## La0.375Y0.625VO3 (P21/c), random alloy
r2SCAN+U results
average lanthanum–oxygen nearest-neighbour (NN) separation: 2.54 Å
average yttrium–oxygen nearest-neighbour (NN) separation: 2.45 Å